compound; symmetry; case; theory; remark; result
CdMgS4Zn2; Cm; (010) surface plane, 3.9 Å slab; r²SCAN; -; "average nearest-neighbor distance 2.293 Å; geometric slab thickness excluding atomic radii 2.837 Å; shortest nearest-neighbor distance 2.247 Å"
CuNiO4; Imma; -; GGA-PBEsol; -; computed bandgap 0.00 eV
BrFe2P; P4mm; two-dimensional crystal, 2 layers thick; PBE+D3(BJ); -; cleavage energy Ecl 0.56 J/m²
F4MgNi; Cmmm; -; GGA-PBE; -; "lattice parameter a 6.631 Å; b lattice parameter 6.680 Å; c lattice constant 3.109 Å; crystallographic density Dx 3.834 g/cm3; average nearest-neighbor distance 2.021 Å; shortest nearest-neighbor distance 2.019 Å"
rhombohedral bismuth(III) iodide; -; two-dimensional crystal, layer count 1; PBE+D3(BJ); -; "average nearest-neighbor distance 3.097 Å; thickness between the outermost atoms 3.646 Å; lattice parameter a 7.540 Å"
Mo2Se3Te; P3m1; neutral vacancy on the molybdenum sublattice (V(Mo)) (next to 3 Se and 3 Te), 24-site supercell; HSE06; doubtful; net μ_spin per cell 0.000 μB
Zn3Pb5O8; P4mm; Ga substituting for Pb (site 1 of 5), 1 in 10; PBE+D3(BJ); doubtful; "net μ_spin per cell 0.375 μB; maximum local spin moment 0.029 μB"
Ag2Li2OS; Immm; -; revPBE+D3(BJ); doubtful: it includes the strain energy of another functional's geometry; ΔEf -0.83 eV atom⁻¹